Computed values

Task: estimate the r2SCAN+rVV10 with HSE06 band edges result for P6$_{3}$/mmc V$_{2}$AlC(0001) on Fm$\bar{3}$m CaO(100) (remark: this method failed a lab check: a barrier's change between two metals on one substrate).
Answer: electron barrier height 1.69 eV and hole barrier height 3.62 eV

Task: estimate the r2SCAN+rVV10 result for a P4$_{2}$/mnm RuO$_{2}$(100)/F$\bar{4}$3m ZnS(110) stack (remark: this method failed a lab check: work of separation).
Answer: work of interfacial separation 0.621 J/m^2